Computed values

According to r2SCAN+rVV10, a neutral Bi atom on Si's site in clean P-terminated Si(001)-(2×1) (2.36 nm² cell) has a mean length of the Bi atom's bonds to the host (in the second atomic layer) of 2.76 Å, a mean length of the Bi atom's bonds to the host (in the third atomic layer (between the dimer rows)) of 2.70 Å, a mean length of the Bi atom's bonds to the host (in the fourth atomic layer (between the dimer rows)) of 2.70 Å, a mean length of the Bi atom's bonds to the host (in the fourth atomic layer (under a dimer row)) of 2.58 Å, a mean length of the Bi atom's bonds to the host (in the sixth atomic layer) of 2.64 Å and a mean length of the Bi atom's bonds to the host (in the ninth atomic layer) of 2.63 Å.